Relaxed structures from a DFT study of an adlayer of SiF on Si/Ti-terminated Ti5Si3(0001)

They can include metastable forms and reference structures, such as a clean host or a free molecule. Learned potentials proposed many of the starting structures, and made any amorphous part.

A slab (F12Si48Ti54, net moment 1.1 μB), relaxed in rev-vdW-DF2 with the first 48 atoms held:
114
Lattice="12.894 0 0 -6.447 11.1665 0 0 0 25" pbc="T T F"
Si 6.447 0.807 6
Si 2.525 1.458 6
Si 10.369 1.458 6
Ti 0 1.858 6
Ti 4.838 2.793 6
Ti 8.056 2.793 6
Si 0 4.529 6
Si 3.922 5.18 6
Si 8.972 5.18 6
Ti 6.447 5.58 6
Ti -1.609 6.515 6
Ti 1.609 6.515 6
Si 6.447 8.251 6
Si -2.525 8.902 6
Si 2.525 8.902 6
Ti 0 9.303 6
Ti -4.838 10.237 6
Ti 4.838 10.237 6
Ti 4.298 0 7.276
Ti 8.596 0 7.276
Ti -2.149 3.722 7.276
Ti 2.149 3.722 7.276
Ti -4.298 7.444 7.276
Ti 4.298 7.444 7.276
Ti 1.609 0.929 8.552
Ti 11.285 0.929 8.552
Ti 6.447 1.864 8.552
Si 3.922 2.264 8.552
Si 8.972 2.264 8.552
Si 0 2.915 8.552
Ti 4.838 4.651 8.552
Ti 8.056 4.651 8.552
Ti 0 5.586 8.552
Si -2.525 5.987 8.552
Si 2.525 5.987 8.552
Si 6.447 6.637 8.552
Ti -1.609 8.373 8.552
Ti 1.609 8.373 8.552
Ti 6.447 9.308 8.552
Si -3.922 9.709 8.552
Si 3.922 9.709 8.552
Si 0 10.36 8.552
Ti 4.298 0 9.829
Ti 8.596 0 9.829
Ti -2.149 3.722 9.829
Ti 2.149 3.722 9.829
Ti -4.298 7.444 9.829
Ti 4.298 7.444 9.829
Ti 4.957 10.307 10.933
Ti -1.557 6.545 11.026
Si 6.433 0.768 11.084
Si 2.527 1.458 11.075
Si 10.32 1.483 11.149
Ti -0.022 1.856 11.051
Ti 4.815 2.781 11.066
Ti 8.006 2.82 11.076
Si 0.003 4.516 11.14
Si 3.88 5.187 11.085
Si 9.006 5.2 11.133
Ti 6.444 5.524 11.074
Ti 1.6 6.556 11.082
Si -2.533 8.912 11.137
Si 2.605 8.948 11.099
Ti 0.031 9.276 11.082
Ti -4.849 10.218 11.051
Si 6.445 8.197 11.15
Ti 8.566 0.006 12.534
Ti 2.107 3.715 12.537
Ti 10.733 3.716 12.467
Ti 4.29 7.415 12.536
Ti 8.586 7.438 12.467
Ti -2.174 11.132 12.538
Si 4.1 9.811 13.187
Ti 1.426 0.823 13.335
Ti 6.367 1.954 13.436
Ti 4.881 4.534 13.434
Si -2.425 6.044 13.437
Si 8.885 2.277 13.5
Si 6.417 6.556 13.497
Ti 1.669 8.405 13.492
Si 3.811 2.199 13.586
Si -0.023 2.903 13.591
Si 2.528 5.968 13.636
Si -3.945 9.697 13.593
Si -0.013 10.367 13.639
Ti 0.039 5.571 13.67
Ti -1.604 8.415 13.667
Ti 8.224 4.747 13.796
Ti 11.113 0.965 14.074
Ti 6.393 9.141 14.078
Si 10.539 3.965 15.007
Si 8.701 7.138 15.007
Si 3.842 8.12 15.052
Si 2.504 10.43 15.052
Si 0.218 0.127 15.422
Si 0.025 7.461 15.417
Si 5.175 2.987 15.53
Si 7.522 2.983 15.593
Si 6.345 5.021 15.592
F 10.792 2.401 15.753
F 7.474 8.144 15.752
Si 4.723 10.173 15.985
Si -1.058 5.461 16.258
F 3.772 7.117 16.325
Si -2.248 7.521 16.256
F 1.603 10.873 16.326
F 0.894 7.962 16.697
F 1.005 0.586 16.755
F 4.28 2.47 16.763
F 8.275 2.469 16.92
F 6.276 5.93 16.919
F -0.392 4.858 17.595
F -2.439 8.4 17.592
F 4.662 10.138 17.597

A slab (F12Si48Ti54, net moment 1.1 μB), relaxed in rev-vdW-DF2 with the first 48 atoms held:
114
Lattice="12.894 0 0 -6.447 11.1665 0 0 0 25" pbc="T T F"
Si 6.447 0.807 6
Si 2.525 1.458 6
Si 10.369 1.458 6
Ti 0 1.858 6
Ti 4.838 2.793 6
Ti 8.056 2.793 6
Si 0 4.529 6
Si 3.922 5.18 6
Si 8.972 5.18 6
Ti 6.447 5.58 6
Ti -1.609 6.515 6
Ti 1.609 6.515 6
Si 6.447 8.251 6
Si -2.525 8.902 6
Si 2.525 8.902 6
Ti 0 9.303 6
Ti -4.838 10.237 6
Ti 4.838 10.237 6
Ti 4.298 0 7.276
Ti 8.596 0 7.276
Ti -2.149 3.722 7.276
Ti 2.149 3.722 7.276
Ti -4.298 7.444 7.276
Ti 4.298 7.444 7.276
Ti 1.609 0.929 8.552
Ti 11.285 0.929 8.552
Ti 6.447 1.864 8.552
Si 3.922 2.264 8.552
Si 8.972 2.264 8.552
Si 0 2.915 8.552
Ti 4.838 4.651 8.552
Ti 8.056 4.651 8.552
Ti 0 5.586 8.552
Si -2.525 5.987 8.552
Si 2.525 5.987 8.552
Si 6.447 6.637 8.552
Ti -1.609 8.373 8.552
Ti 1.609 8.373 8.552
Ti 6.447 9.308 8.552
Si -3.922 9.709 8.552
Si 3.922 9.709 8.552
Si 0 10.36 8.552
Ti 4.298 0 9.829
Ti 8.596 0 9.829
Ti -2.149 3.722 9.829
Ti 2.149 3.722 9.829
Ti -4.298 7.444 9.829
Ti 4.298 7.444 9.829
Ti -0.026 1.86 11.031
Ti 8.014 2.815 11.017
Ti 6.453 5.538 11.037
Ti -1.586 6.562 11.047
Ti -4.902 10.271 10.991
Si 6.434 0.765 11.119
Si 2.538 1.479 11.055
Ti 4.837 2.773 11.102
Si 0.001 4.515 11.105
Si 3.91 5.179 11.144
Si 9.003 5.201 11.093
Ti 1.623 6.511 11.072
Si 6.452 8.226 11.139
Si -2.587 8.938 11.13
Si 2.531 8.914 11.098
Ti -0.027 9.228 11.135
Ti 4.869 10.251 11.133
Si 10.314 1.467 11.209
Ti 10.729 3.739 12.424
Ti 4.305 7.498 12.427
Ti 2.144 3.727 12.492
Ti 8.59 7.408 12.489
Ti 2.072 11.109 12.52
Ti -2.158 11.16 12.548
Ti 1.415 1.026 13.356
Si 8.931 2.218 13.383
Si -4.095 9.736 13.392
Si -0.014 3.061 13.515
Ti 0.089 5.762 13.471
Si -2.413 6.001 13.467
Si 6.448 6.52 13.456
Ti 6.425 1.911 13.593
Si 3.846 2.289 13.639
Ti 4.885 4.572 13.594
Ti 8.226 4.638 13.628
Si 2.642 5.95 13.581
Ti 1.612 8.33 13.6
Si 3.919 9.823 13.641
Ti -1.845 8.443 13.701
Si -0.029 10.308 13.678
Ti 11.311 1.06 13.779
Ti 6.344 9.115 13.817
Si 3.231 0.31 14.89
Si 10.534 3.749 14.944
Si 8.705 7.134 15.014
Si -5.942 11.089 15.311
Si 4.895 6.333 15.417
Si 3.531 8.234 15.379
Si 6.39 3.812 15.459
F 10.784 2.136 15.645
Si 1.084 6.77 15.617
F 6.556 2.065 15.694
F 7.536 8.16 15.743
Si -0.118 8.769 15.651
Si 8.492 4.844 16.094
Si -0.96 5.346 16.07
Si -2.082 7.387 16.239
F 3.775 0.056 16.377
F 5.736 6.429 16.816
F 3.554 9.064 16.772
F 0.055 9.851 16.839
F 1.993 6.242 16.862
F -5.92 11.11 16.916
F -0.404 4.623 17.412
F 8.839 4.851 17.661
F -2.498 8.046 17.657

A slab (F12Si48Ti54, net moment 1.1 μB), relaxed in rev-vdW-DF2 with the first 48 atoms held:
114
Lattice="12.894 0 0 -6.447 11.1665 0 0 0 25" pbc="T T F"
Si 6.447 0.807 6
Si 2.525 1.458 6
Si 10.369 1.458 6
Ti 0 1.858 6
Ti 4.838 2.793 6
Ti 8.056 2.793 6
Si 0 4.529 6
Si 3.922 5.18 6
Si 8.972 5.18 6
Ti 6.447 5.58 6
Ti -1.609 6.515 6
Ti 1.609 6.515 6
Si 6.447 8.251 6
Si -2.525 8.902 6
Si 2.525 8.902 6
Ti 0 9.303 6
Ti -4.838 10.237 6
Ti 4.838 10.237 6
Ti 4.298 0 7.276
Ti 8.596 0 7.276
Ti -2.149 3.722 7.276
Ti 2.149 3.722 7.276
Ti -4.298 7.444 7.276
Ti 4.298 7.444 7.276
Ti 1.609 0.929 8.552
Ti 11.285 0.929 8.552
Ti 6.447 1.864 8.552
Si 3.922 2.264 8.552
Si 8.972 2.264 8.552
Si 0 2.915 8.552
Ti 4.838 4.651 8.552
Ti 8.056 4.651 8.552
Ti 0 5.586 8.552
Si -2.525 5.987 8.552
Si 2.525 5.987 8.552
Si 6.447 6.637 8.552
Ti -1.609 8.373 8.552
Ti 1.609 8.373 8.552
Ti 6.447 9.308 8.552
Si -3.922 9.709 8.552
Si 3.922 9.709 8.552
Si 0 10.36 8.552
Ti 4.298 0 9.829
Ti 8.596 0 9.829
Ti -2.149 3.722 9.829
Ti 2.149 3.722 9.829
Ti -4.298 7.444 9.829
Ti 4.298 7.444 9.829
Ti -0.01 9.085 10.842
Ti 6.441 5.496 10.922
Ti -0.006 1.838 10.996
Si 2.553 8.899 11.022
Si 6.455 0.692 11.138
Si 2.548 1.474 11.065
Si 10.344 1.465 11.085
Ti 8.032 2.745 11.111
Si 3.911 5.171 11.133
Ti -1.656 6.492 11.144
Ti 1.631 6.492 11.106
Si -2.578 8.921 11.068
Ti -4.9 10.247 11.095
Ti 4.885 10.235 11.09
Ti 4.902 2.767 11.218
Si 0 4.483 11.213
Si 8.962 5.162 11.155
Si 6.447 8.192 11.157
Ti -4.272 7.491 12.522
Ti 4.238 7.495 12.485
Ti 2.241 11.062 12.549
Ti 4.229 0.026 12.566
Ti 2.274 3.654 12.593
Ti 10.652 3.695 12.557
Si -0.018 10.171 12.999
Si 6.441 6.594 13.144
Ti 1.492 0.905 13.425
Ti 11.44 0.882 13.394
Si 0 3.022 13.383
Ti -1.674 8.384 13.49
Ti 1.64 8.386 13.455
Ti 6.523 1.493 13.645
Ti 7.806 4.507 13.64
Ti -0.029 5.842 13.576
Si 2.524 5.985 13.632
Si 8.97 2.14 13.667
Ti 4.878 4.756 13.69
Si -2.61 5.955 13.669
Ti 6.472 9.188 13.737
Si 4.019 9.744 13.721
Si -3.963 9.765 13.684
Si 4.072 2.272 13.853
Si 8.158 7.016 14.973
Si 4.791 7.293 14.966
Si -1.263 10.615 15.072
Si 1.328 10.58 15.055
Si 1.928 2.506 15.45
Si 10.896 2.485 15.403
Si 5.949 3.092 15.376
Si -1.33 4.719 15.447
Si 1.294 4.749 15.445
Si -0.001 8.509 15.398
Si -0.016 0.911 15.469
Si 6.33 5.644 15.714
F 3.856 7.701 16.231
F -3.932 7.546 16.276
F 2.148 10.913 16.403
F -2.086 10.993 16.404
F 9.955 2.201 16.69
F 2.831 2.215 16.762
F -1.759 5.396 16.849
F 1.735 5.456 16.828
F -0.034 0.156 16.893
F 0.009 8.027 16.933
F 5.804 2.868 16.963
F 6.387 5.53 17.32

A slab (F14Si50Ti54, net moment 1.1 μB), relaxed in rev-vdW-DF2 with the first 48 atoms held:
118
Lattice="12.894 0 0 -6.447 11.1665 0 0 0 25" pbc="T T F"
Si 6.447 0.807 6
Si 2.525 1.458 6
Si 10.369 1.458 6
Ti 0 1.858 6
Ti 4.838 2.793 6
Ti 8.056 2.793 6
Si 0 4.529 6
Si 3.922 5.18 6
Si 8.972 5.18 6
Ti 6.447 5.58 6
Ti -1.609 6.515 6
Ti 1.609 6.515 6
Si 6.447 8.251 6
Si -2.525 8.902 6
Si 2.525 8.902 6
Ti 0 9.303 6
Ti -4.838 10.237 6
Ti 4.838 10.237 6
Ti 4.298 0 7.276
Ti 8.596 0 7.276
Ti -2.149 3.722 7.276
Ti 2.149 3.722 7.276
Ti -4.298 7.444 7.276
Ti 4.298 7.444 7.276
Ti 1.609 0.929 8.552
Ti 11.285 0.929 8.552
Ti 6.447 1.864 8.552
Si 3.922 2.264 8.552
Si 8.972 2.264 8.552
Si 0 2.915 8.552
Ti 4.838 4.651 8.552
Ti 8.056 4.651 8.552
Ti 0 5.586 8.552
Si -2.525 5.987 8.552
Si 2.525 5.987 8.552
Si 6.447 6.637 8.552
Ti -1.609 8.373 8.552
Ti 1.609 8.373 8.552
Ti 6.447 9.308 8.552
Si -3.922 9.709 8.552
Si 3.922 9.709 8.552
Si 0 10.36 8.552
Ti 4.298 0 9.829
Ti 8.596 0 9.829
Ti -2.149 3.722 9.829
Ti 2.149 3.722 9.829
Ti -4.298 7.444 9.829
Ti 4.298 7.444 9.829
Ti 4.943 10.28 10.936
Si 10.348 1.473 11.046
Ti 4.875 2.813 10.975
Ti 6.477 5.548 11.042
Ti -1.556 6.562 11.001
Si 6.426 0.777 11.1
Ti -0.002 1.858 11.089
Si -0.012 4.515 11.072
Si 9.028 5.198 11.143
Ti 1.636 6.528 11.114
Si 6.456 8.206 11.09
Si -2.525 8.917 11.104
Ti 0.037 9.275 11.102
Ti -4.857 10.246 11.059
Si 2.553 1.47 11.15
Ti 8.029 2.816 11.205
Si 3.919 5.191 11.199
Si 2.602 8.945 11.163
Ti 8.531 0.127 12.497
Ti 10.718 3.638 12.514
Ti 2.04 3.74 12.49
Ti -4.257 7.464 12.452
Ti -2.13 11.091 12.544
Ti 4.372 7.471 12.564
Si 3.821 2.284 13.233
Si 3.886 9.84 13.204
Ti 11.319 0.96 13.447
Si -2.365 5.974 13.416
Ti 0.131 5.624 13.47
Si 6.478 6.618 13.538
Ti 6.391 9.296 13.515
Ti 1.499 0.855 13.577
Ti 5.079 4.475 13.638
Si 2.693 5.949 13.595
Ti 1.686 8.33 13.603
Si -3.988 9.704 13.561
Ti 6.261 1.772 13.653
Ti 8.234 4.86 13.728
Ti -1.61 8.359 13.658
Si 0.053 10.283 13.656
Si 8.88 2.327 13.814
Si -0.018 2.926 13.768
Si -4.062 7.279 14.945
Si 3.85 0.545 15.007
Si 4.245 8.4 15.108
Si 7.232 3.384 15.382
Si 3.065 4.308 15.394
Si 9.749 0.662 15.487
Si 0.152 7.161 15.492
Si 1.967 9.938 15.543
Si 5.438 10.585 15.464
Si 1.965 2.252 15.598
Si 4.827 2.623 15.701
Si -1.005 4.947 15.711
Si 9.544 5.091 15.961
F 7.787 7.972 16.009
Si -2.061 7.39 16.208
F -2.455 10.683 16.261
F 4.452 7.405 16.361
F 2.844 5.186 16.725
F 9.765 1.592 16.814
F 1.004 7.29 16.862
F 1.14 9.98 16.933
F 7.437 3.155 16.964
F -0.312 4.232 16.988
F 5.978 10.794 16.968
F 1.512 1.949 17.109
F 4.871 2.734 17.314
F 9.145 5.075 17.524
F -2.309 7.978 17.675

A slab (F14Si50Ti54, net moment 1.1 μB), relaxed in rev-vdW-DF2 with the first 48 atoms held:
118
Lattice="12.894 0 0 -6.447 11.1665 0 0 0 25" pbc="T T F"
Si 6.447 0.807 6
Si 2.525 1.458 6
Si 10.369 1.458 6
Ti 0 1.858 6
Ti 4.838 2.793 6
Ti 8.056 2.793 6
Si 0 4.529 6
Si 3.922 5.18 6
Si 8.972 5.18 6
Ti 6.447 5.58 6
Ti -1.609 6.515 6
Ti 1.609 6.515 6
Si 6.447 8.251 6
Si -2.525 8.902 6
Si 2.525 8.902 6
Ti 0 9.303 6
Ti -4.838 10.237 6
Ti 4.838 10.237 6
Ti 4.298 0 7.276
Ti 8.596 0 7.276
Ti -2.149 3.722 7.276
Ti 2.149 3.722 7.276
Ti -4.298 7.444 7.276
Ti 4.298 7.444 7.276
Ti 1.609 0.929 8.552
Ti 11.285 0.929 8.552
Ti 6.447 1.864 8.552
Si 3.922 2.264 8.552
Si 8.972 2.264 8.552
Si 0 2.915 8.552
Ti 4.838 4.651 8.552
Ti 8.056 4.651 8.552
Ti 0 5.586 8.552
Si -2.525 5.987 8.552
Si 2.525 5.987 8.552
Si 6.447 6.637 8.552
Ti -1.609 8.373 8.552
Ti 1.609 8.373 8.552
Ti 6.447 9.308 8.552
Si -3.922 9.709 8.552
Si 3.922 9.709 8.552
Si 0 10.36 8.552
Ti 4.298 0 9.829
Ti 8.596 0 9.829
Ti -2.149 3.722 9.829
Ti 2.149 3.722 9.829
Ti -4.298 7.444 9.829
Ti 4.298 7.444 9.829
Ti 4.939 10.296 10.893
Ti 0.006 1.834 11.026
Ti 4.874 2.814 10.982
Ti -4.854 10.254 11.027
Si 6.45 0.78 11.096
Si 2.553 1.473 11.135
Ti 8.025 2.823 11.098
Si -0.001 4.511 11.149
Si 3.9 5.195 11.098
Si 9.005 5.2 11.113
Ti 6.457 5.54 11.095
Ti -1.567 6.539 11.086
Ti 1.597 6.55 11.068
Si -2.54 8.91 11.148
Si 2.588 8.938 11.132
Ti 0.025 9.273 11.067
Si 10.335 1.476 11.164
Si 6.447 8.214 11.165
Ti 2.142 3.732 12.418
Ti -2.141 11.156 12.418
Ti -2.142 3.75 12.471
Ti -4.268 7.438 12.471
Ti 8.548 0.032 12.558
Ti 4.302 7.388 12.558
Si 4.019 9.765 13.081
Si 3.965 2.29 13.33
Si -0.003 2.787 13.438
Si -4.034 9.773 13.439
Si 8.921 2.296 13.521
Si 6.452 6.58 13.516
Ti 6.404 1.875 13.572
Ti 4.835 4.607 13.571
Si 2.497 5.979 13.553
Si -2.384 6.068 13.569
Ti 1.625 8.379 13.571
Si -0.018 10.332 13.554
Ti 11.176 0.906 13.81
Ti 1.751 1.012 13.779
Ti 8.228 4.751 13.786
Ti 6.373 9.226 13.812
Ti 0.061 5.395 13.945
Ti -1.747 8.522 13.949
Si 2.367 3.389 14.95
Si 4.112 0.358 14.952
Si 10.635 3.822 14.97
Si 8.625 7.293 14.972
Si 3.96 8.254 15.065
Si 2.68 10.465 15.065
Si -0.11 7.379 15.543
Si 7.586 3.016 15.64
Si 6.41 5.063 15.643
F 10.971 2.257 15.654
F 7.44 8.37 15.653
Si 5.05 10.361 15.683
F 1.192 4.356 15.753
F -2.077 10.022 15.752
Si 5.492 1.842 16.218
Si 4.341 3.84 16.217
F 3.927 7.265 16.346
F 1.807 10.931 16.346
Si -1.271 5.369 16.398
Si -2.433 7.381 16.398
F 0.801 7.905 16.783
F 8.505 2.621 16.914
F 6.524 6.053 16.919
F 5.33 10.523 17.261
F 5.894 1.088 17.585
F 3.889 4.568 17.583
F -0.703 4.795 17.786
F -2.646 8.161 17.786

A slab (F14Si50Ti54, net moment 1.2 μB), relaxed in rev-vdW-DF2 with the first 48 atoms held:
118
Lattice="12.894 0 0 -6.447 11.1665 0 0 0 25" pbc="T T F"
Si 6.447 0.807 6
Si 2.525 1.458 6
Si 10.369 1.458 6
Ti 0 1.858 6
Ti 4.838 2.793 6
Ti 8.056 2.793 6
Si 0 4.529 6
Si 3.922 5.18 6
Si 8.972 5.18 6
Ti 6.447 5.58 6
Ti -1.609 6.515 6
Ti 1.609 6.515 6
Si 6.447 8.251 6
Si -2.525 8.902 6
Si 2.525 8.902 6
Ti 0 9.303 6
Ti -4.838 10.237 6
Ti 4.838 10.237 6
Ti 4.298 0 7.276
Ti 8.596 0 7.276
Ti -2.149 3.722 7.276
Ti 2.149 3.722 7.276
Ti -4.298 7.444 7.276
Ti 4.298 7.444 7.276
Ti 1.609 0.929 8.552
Ti 11.285 0.929 8.552
Ti 6.447 1.864 8.552
Si 3.922 2.264 8.552
Si 8.972 2.264 8.552
Si 0 2.915 8.552
Ti 4.838 4.651 8.552
Ti 8.056 4.651 8.552
Ti 0 5.586 8.552
Si -2.525 5.987 8.552
Si 2.525 5.987 8.552
Si 6.447 6.637 8.552
Ti -1.609 8.373 8.552
Ti 1.609 8.373 8.552
Ti 6.447 9.308 8.552
Si -3.922 9.709 8.552
Si 3.922 9.709 8.552
Si 0 10.36 8.552
Ti 4.298 0 9.829
Ti 8.596 0 9.829
Ti -2.149 3.722 9.829
Ti 2.149 3.722 9.829
Ti -4.298 7.444 9.829
Ti 4.298 7.444 9.829
Ti 4.926 2.844 10.871
Ti 4.94 10.297 10.918
Ti -1.574 6.537 11.029
Ti -4.838 10.246 11.049
Si 6.447 0.761 11.128
Si 2.566 1.481 11.103
Si 10.336 1.476 11.146
Ti 0.007 1.854 11.05
Ti 8.021 2.804 11.123
Si -0.007 4.52 11.123
Si 3.882 5.202 11.13
Si 8.994 5.193 11.118
Ti 6.439 5.546 11.123
Ti 1.597 6.561 11.086
Si 6.446 8.215 11.144
Si -2.538 8.901 11.124
Si 2.606 8.948 11.107
Ti 0.033 9.268 11.087
Ti 10.716 3.708 12.471
Ti 2.075 3.769 12.54
Ti 8.568 7.426 12.471
Ti -2.143 11.08 12.541
Ti 8.585 0.013 12.555
Ti 4.307 7.43 12.556
Si 3.92 2.264 13.005
Si 4.127 9.828 13.188
Ti 1.625 0.939 13.498
Si -0.05 2.891 13.521
Si -2.42 6.047 13.453
Ti 1.705 8.425 13.528
Si -3.97 9.68 13.516
Si 8.85 2.277 13.557
Si 2.515 6.016 13.63
Si 6.399 6.527 13.559
Si 0.022 10.33 13.634
Ti 6.285 1.872 13.657
Ti 4.768 4.506 13.658
Ti 0.035 5.612 13.659
Ti -1.58 8.394 13.665
Ti 8.261 4.769 13.784
Ti 11.134 0.974 14.092
Ti 6.41 9.16 14.096
Si 3.956 0.773 15.007
Si 2.648 3.042 15.006
Si 10.547 3.952 15.016
Si 8.696 7.155 15.016
Si 3.904 8.15 15.071
Si 2.561 10.471 15.07
Si 0.011 7.453 15.443
Si 0.352 0.208 15.493
Si 7.549 3.015 15.635
Si 6.388 5.032 15.637
Si 5.069 2.927 15.709
F 10.833 2.394 15.765
F 7.494 8.188 15.763
Si 4.794 10.215 15.967
F 1.833 3.536 16.313
Si -1.073 5.454 16.279
F 3.837 7.142 16.338
Si -2.261 7.507 16.282
F 1.655 10.918 16.338
F -2.472 10.985 16.313
F 0.93 7.984 16.672
F 0.854 0.504 16.998
F 8.345 2.551 16.957
F 6.384 5.953 16.96
F 4.844 2.798 17.315
F -0.454 4.869 17.642
F -2.461 8.335 17.646
F 4.728 10.178 17.577

A slab (F18Si54Ti54, net moment 1.1 μB), relaxed in rev-vdW-DF2 with the first 48 atoms held:
126
Lattice="12.894 0 0 -6.447 11.1665 0 0 0 25" pbc="T T F"
Si 6.447 0.807 6
Si 2.525 1.458 6
Si 10.369 1.458 6
Ti 0 1.858 6
Ti 4.838 2.793 6
Ti 8.056 2.793 6
Si 0 4.529 6
Si 3.922 5.18 6
Si 8.972 5.18 6
Ti 6.447 5.58 6
Ti -1.609 6.515 6
Ti 1.609 6.515 6
Si 6.447 8.251 6
Si -2.525 8.902 6
Si 2.525 8.902 6
Ti 0 9.303 6
Ti -4.838 10.237 6
Ti 4.838 10.237 6
Ti 4.298 0 7.276
Ti 8.596 0 7.276
Ti -2.149 3.722 7.276
Ti 2.149 3.722 7.276
Ti -4.298 7.444 7.276
Ti 4.298 7.444 7.276
Ti 1.609 0.929 8.552
Ti 11.285 0.929 8.552
Ti 6.447 1.864 8.552
Si 3.922 2.264 8.552
Si 8.972 2.264 8.552
Si 0 2.915 8.552
Ti 4.838 4.651 8.552
Ti 8.056 4.651 8.552
Ti 0 5.586 8.552
Si -2.525 5.987 8.552
Si 2.525 5.987 8.552
Si 6.447 6.637 8.552
Ti -1.609 8.373 8.552
Ti 1.609 8.373 8.552
Ti 6.447 9.308 8.552
Si -3.922 9.709 8.552
Si 3.922 9.709 8.552
Si 0 10.36 8.552
Ti 4.298 0 9.829
Ti 8.596 0 9.829
Ti -2.149 3.722 9.829
Ti 2.149 3.722 9.829
Ti -4.298 7.444 9.829
Ti 4.298 7.444 9.829
Ti -0.003 1.857 11.029
Ti 4.842 2.793 11.021
Ti -1.546 6.546 11.021
Ti -4.858 10.231 11.041
Ti 4.919 10.273 11.023
Si 6.442 0.797 11.112
Si 2.544 1.459 11.136
Si 10.349 1.48 11.059
Ti 8.021 2.815 11.136
Si -0.006 4.513 11.148
Si 3.907 5.18 11.113
Si 9.012 5.198 11.097
Ti 6.452 5.522 11.075
Ti 1.612 6.521 11.123
Si 6.455 8.207 11.142
Si -2.535 8.897 11.12
Ti 0.01 9.309 11.115
Si 2.58 8.932 11.159
Ti 2.14 3.715 12.411
Ti -2.144 11.108 12.409
Ti 8.613 0.078 12.454
Ti 10.694 3.725 12.473
Ti 4.351 7.438 12.486
Ti 8.599 7.402 12.459
Si 3.798 2.156 13.419
Si -0.016 2.926 13.392
Si -2.306 6.128 13.427
Si -3.973 9.695 13.423
Si 3.972 9.795 13.408
Ti 1.411 0.815 13.548
Ti 11.261 0.976 13.509
Si 6.459 6.499 13.51
Ti 6.368 1.918 13.595
Ti 4.825 4.507 13.588
Si 2.583 5.992 13.556
Si 0.102 10.4 13.576
Si 8.942 2.259 13.672
Ti 1.724 8.424 13.652
Ti 0.106 5.518 13.785
Ti -1.594 8.526 13.78
Ti 8.386 4.814 13.946
Ti 6.408 9.114 13.882
Si -2.035 3.996 14.888
Si -4.022 7.46 14.882
Si 4.029 7.812 14.95
Si 5.309 0.285 15.312
Si 1.494 2.605 15.306
Si -3.433 11.154 15.339
Si 2.882 4.421 15.359
Si 12.667 0.043 15.501
Si 0.326 7.516 15.535
Si 7.603 3.02 15.639
Si 5.266 3.059 15.625
Si 6.457 5.075 15.648
F 7.66 8.247 15.759
Si 2.408 9.685 15.808
Si 10.276 0.382 15.935
F 10.972 2.892 16.1
Si 9.482 5.539 16.192
F 4.16 6.708 16.156
Si -2.035 7.73 16.246
Si -0.885 5.569 16.258
Si 5.04 9.392 16.289
F 0.648 2.833 16.665
F -3.77 10.374 16.718
F -0.409 10.988 16.691
F 2.571 5.006 16.835
F 6.532 6.022 16.95
F 0.358 0.387 16.98
F 8.285 2.473 16.988
F 4.487 2.562 16.969
F 0.875 7.463 17.073
F 2.024 9.612 17.377
F 10.269 0.88 17.468
F -0.532 5.054 17.724
F 9.107 5.26 17.721
F -2.26 8.32 17.716
F 5.397 8.889 17.761
